According to r2SCAN, a Ga atom (bonded to 4 O; 2.37 Å from the defect) at interstitial H (charge +1; as a hydroxyl; nearest metals Ga at 2.4 Å, Ga at 2.6 Å, In at 2.7 Å, In at 2.8 Å and In at 2.8 Å) in InGaZnO4 in the amorphous state (remark: such values missed their lab check; a learned potential made the glass) has a ⁷¹Ga quadrupole coupling constant (C_Q) of -30.1 MHz and an EFG asymmetry parameter η of 0.36.